First-principles data

## silver pertechnetate (001) with a lithium chloride (100) overlayer
r2SCAN+rVV10 with HSE06 band edges results
valence offset (film less substrate): -0.209 eV
conduction offset (film less substrate): 5.17 eV

## platinum(001) in contact with zirconia(100) (polar orthorhombic hafnia type)
r2SCAN+rVV10 with HSE06 band edges results
electron barrier: 2.18 eV

## La0.5Bi0.5Al0.25Sc0.75O3/sodium antimonate interface, strained to NaNbO3 (001)
a dielectric-dependent hybrid + spin-orbit coupling results
hole barrier from the first layer into the second: 1.66 eV
theoretical first layer's gap: 3.59 eV
theoretical second layer's gap: 3.48 eV

## Fm-3m Ir(111) on Fm-3m LiF(100), fit 2
r2SCAN+rVV10 with HSE06 band edges results
remark: this method failed a lab check: a barrier's change between two metals on one substrate
electron barrier: 7.22 eV
hole barrier: 4.63 eV

## magnesium silicon arsenide (001) with a strontium fluoride (110) overlayer, coincidence cell 2
r2SCAN+rVV10 with HSE06 band edges results
valence offset (film less substrate): -5.60 eV
conduction offset (film less substrate): 1.72 eV

## Cc Cu2SnS3(010) on Cc Cu2GeSe3(010), fit 2
r2SCAN+rVV10 results
work of separation: 1.19 J/m²
shortest distance across: 2.25 Å
interface dipole: 0.135 eV

## Pm-3m RbCaF3(100) on I4/mmm Ca4P2O(001)
r2SCAN+rVV10 with HSE06 band edges results
valence offset (film less substrate): -6.09 eV
conduction offset (film less substrate): 0.590 eV

## NbIr3(110) on copper aluminum disulfide (101)
r2SCAN+rVV10 results
remark: this method failed a lab check: work of separation
work of separation: 2.27 J/m²